We ran r²SCAN, for the best-conducting or the mean polarisation on BaLa2O2 (I4/mmm, #139) (remark: above a zero of ε1 at 1.59 eV that is too damped to count) and found that its lowest plasmon energy (best-conducting or mean polarization) is 11.65 eV.
When Cs2NaSbBr6 (Fm-3m, #225) is calculated with r²SCAN+rVV10, the E_form is -1.50 eV atom⁻¹.
We ran a calculation of the electrons' pair interaction (RPA screening on LDA's bands) on TmRu2 (P63/mmc) and found that its electron-electron repulsion parameter μ is 0.37.
When Lu2TeS2 (Immm, #71) is calculated with AMSET without the carriers' screening of phonons (r²SCAN's bands fitted to HSE06's, with spin-orbit coupling), the polar optical phonon (POP) fraction of intrinsic hole scattering at 600 K is 98 %, the AMSET peak σS² along the most favorable axis divided by σS² along the least favorable axis at equal p-type doping and 600 K is 23.2, the AMSET best-axis power factor S²σ at optimal hole doping at 600 K is 11.0 μW/(cm K²), the σ (p = 10¹⁹ cm⁻³, 600 K, AMSET) is 26 S/cm and the hole mobility at p = 10¹⁹ cm⁻³ and 600 K (AMSET) is 16 cm² V⁻¹ s⁻¹.
We ran r2SCAN on Lu2WO6 (P2_12_12_1, #19) and found that its ρ is 9.34 g cm⁻³, its E_compound − E_competing phases is 25 meV atom⁻¹ and its atomization energy per atom is 7.00 eV atom⁻¹.
When the (131) surface of Ti4SiN2 (Cmcm) is calculated with r2SCAN, the surface energy per unit area is 2.02 J/m^2.
When the (221) surface of Zr3GeSi (Cmmm) is calculated with r2SCAN, the workfunction is 3.97 eV.
When trirutile nickel tantalate is calculated with r²SCAN+U, the theoretical Eg (direct) is 3.46 eV and the theoretical band gap in the presence of spin-orbit coupling is 3.37 eV.
When Na2O (Fm-3m) is measured, the density is 2.39 g/cm³ (fluorite, X-ray). We ran r²SCAN0 on sodium oxide (Na2O) (Fm-3m, #225) and found that its theoretical Eg (direct) is 4.65 eV, its ρ is 2.54 g cm⁻³ and its E_compound − E_competing phases is -388 meV atom⁻¹.
When MgZnS2 (P-4m2, #115) is calculated with HSE06, the net magnetic moment μ is 0.00 μ_B/atom.
When Rh2TeO6 (Pnnm, #58) (temperature: 300) is calculated with Boltzmann equation in the hybrid HSE06, the direction-averaged lattice thermal conductivity κ_lat at 300 K from the HSE06 phonon BTE is 31.89 W m-1 K-1, the lattice thermal conductivity along the least conductive direction at 300 K (BTE, HSE06) is 25.38 W m-1 K-1, the κL anisotropy (max/min) at 300 K from the HSE06 phonon BTE is 1.64, the average fractional linewidth Γ/ω at T = 300 K from the HSE06 phonon BTE is 0.60 % and the coherence (tunnelling) conductivity normalised to total κL at 300 K (HSE06 + BTE) is 2.00 %.
We ran r2SCAN on ZnTeO4 (P2/c) and found that its max. principal κL (300 K, BTE, r2SCAN) is 8.09 W m-1 K-1.